one adsorbed Cu atom at a B-type step (triangular microfacet) of Cu(111) with an alternating Cu–Co step edge by transition-state theory on RPBE with PBEsol's prefactor (remark: the same calculation in r2SCAN+rVV10 missed its lab check on barriers; the added element's arrangement is assumed) → hopping rate per path for step descent at 25 °C 1.3e+07 s⁻¹, hopping rate per path for step descent at 100 °C 1.4e+08 s⁻¹, hopping rate per path for step descent at 250 °C 2.2e+09 s⁻¹, hopping rate per path for step descent at 400 °C 9.9e+09 s⁻¹
single Mo adatom at a type-A step edge (square microfacet) of Rh(111) by transition-state theory on PBEsol (remark: the same calculation in r2SCAN+rVV10 missed its lab check on barriers; the adatom is metastable, as it's lower once it enters or rearranges the surface) → hopping rate per path for step descent at 25 °C 3.2e-09 s⁻¹, hopping rate per path for step descent at 100 °C 5.4e-05 s⁻¹, hopping rate per path for step descent at 250 °C 3.6 s⁻¹, hopping rate per path for step descent at 400 °C 1700 s⁻¹